Simulation summary

Compound & Symmetry & Case & Theory & Remark & Result \\
\hline
Ta3Al & Cmcm & (010) surface, 14.2 Å film & r²SCAN+rVV10+SOC & - & density of states within about 0.2 eV of the Fermi energy 0.737 states/eV per atom \\
Hf3Ti3GeSi2 & P-62m, no. 189 & - & r²SCAN+D3(BJ)-ATM & - & density of states within about 0.2 eV of the Fermi energy 0.488 states/eV per atom \\
CaAgGe2 & Pnma & (110) surface, 9.2 Å film & HISS & doubtful & density of states within about 0.2 eV of the Fermi energy 0.242 states/eV per atom \\
Ti2VC & P6_3/mmc, no. 194 & (11-20) surface, 7.3 Å thick & HSE06 & - & density of states within about 0.2 eV of the Fermi energy 0.394 states/eV per atom \\
Co5Ni2 & - & (001)-oriented film, film thickness ~11 Å, {210}-oriented with respect to the parent cubic axes & SOGGA & - & density of states within about 0.2 eV of the Fermi energy 1.057 states/eV per atom; spin polarization near EF -71.01 %; largest local magnetic moment (spin contribution) 1.966 μB \\
HfMoN2 & Pnma & (100) surface, 5.4 Å film & HSE06 & - & density of states within about 0.2 eV of the Fermi energy 0.237 states/eV per atom \\
Y4Au5In & P4/mmm, no. 123 & (110) surface, 5.0 Å thick & HSE06 & - & density of states within about 0.2 eV of the Fermi energy 0.602 states/eV per atom \\
Ni3Fe & R-3m & (11-20) surface, 4.9 Å film & HSE06 & doubtful: the run may have ended in a false, metastable or unconverged electronic or spin state & density of states within about 0.2 eV of the Fermi energy 0.267 states/eV per atom; spin polarization near EF 7.97 %; largest local magnetic moment (spin contribution) 3.321 μB \\
FeCoGa & I4mm, no. 107 & (100) surface, 4.3 Å thick & PBEsol & - & density of states within about 0.2 eV of the Fermi energy 0.948 states/eV per atom; spin polarization near EF -54.47 %; largest local magnetic moment (spin contribution) 2.710 μB \\
AgBrCl & Cm, no. 8 & 2D form, 4-layer slab & r²SCAN+D3(BJ) & - & density of states within about 0.2 eV of the Fermi energy 0.716 states/eV per atom \\
La3ZnAl3Si2 & P-62m, no. 189 & (10-10) surface, 18.7 Å thick & r2SCAN & - & density of states within about 0.2 eV of the Fermi energy 0.344 states/eV per atom \\
MnAu4Ag & P4/mmm, no. 123 & (101) surface, 12.5 Å thick & PBEsol & not the ground state & density of states within about 0.2 eV of the Fermi energy 0.374 states/eV per atom; largest local magnetic moment (spin contribution) 4.057 μB \\
MnTe2 (manganese ditelluride) & P-3m1, no. 164 & 2D form, 3-layer slab & HSE06 & - & density of states within about 0.2 eV of the Fermi energy 0.344 states/eV per atom; spin polarization near EF 62.54 %; largest local magnetic moment (spin contribution) 4.085 μB \\
Pd3Cu & - & (0001) film, about 9 Å thick & SOGGA & - & density of states within about 0.2 eV of the Fermi energy 1.254 states/eV per atom \\
InSn5 & - & (010) film, about 14 Å thick ({110} on the underlying tetragonal axes) & MVS & - & density of states within about 0.2 eV of the Fermi energy 0.486 states/eV per atom \\
Ir3Si2 & P-3m1 & (11-20) surface, 6.0 Å film & HSE12 & - & density of states within about 0.2 eV of the Fermi energy 0.339 states/eV per atom \\
AuAl & I4/mcm, no. 140 & - & HSE03+SOC & - & density of states within about 0.2 eV of the Fermi energy 0.242 states/eV per atom \\
ZrAuGa & P-6m2, no. 187 & - & r²SCAN+SOC & - & density of states within about 0.2 eV of the Fermi energy 0.286 states/eV per atom \\
LaPtAuSi2 & - & (100)-oriented film, thickness ≈ 11 Å, indices referred to the ordered cell & r2SCAN & - & density of states within about 0.2 eV of the Fermi energy 0.454 states/eV per atom \\
YZr3 & P6_3/mmc, no. 194 & (10-11) surface, 7.7 Å thick & PBEsol & - & density of states within about 0.2 eV of the Fermi energy 1.145 states/eV per atom \\
Pd2AuBi & Fm-3m, no. 225 & (110) surface, 4.6 Å thick & r²SCAN+SOC & doubtful & density of states within about 0.2 eV of the Fermi energy 0.720 states/eV per atom \\
Ta4Al2CN & P-3m1, no. 164 & (11-20) surface, 6.0 Å thick & PBEsol & - & density of states within about 0.2 eV of the Fermi energy 0.654 states/eV per atom \\
TaNbNi2Al4 & Cm & (010) surface, 5.6 Å film & r2SCAN & - & density of states within about 0.2 eV of the Fermi energy 0.735 states/eV per atom \\
MgScCu2Ga2 & P-3m1, no. 164 & (11-20) surface, 10.6 Å thick & PBEsol & - & density of states within about 0.2 eV of the Fermi energy 0.489 states/eV per atom \\